Computed values

an AcCuSi3(100) slab (I4mm, no. 107) was studied in r2SCAN meta-GGA, where its vacuum work function equals 3.76 eV.
KNa3Th2P4 (P-3m1, no. 164) was studied in r2SCAN+rVV10, where its V/N equals 25.6 Å³/atom.
Within r2SCAN meta-GGA, Ba2AuScO6 (Fm-3m, no. 225) is found to have a calculated direct gap E_g^dir of 1.73 eV.
Within HSE06 hybrid DFT, LiBa2I5 (I4/mcm, no. 140) is found to have a calculated direct gap E_g^dir of 4.04 eV.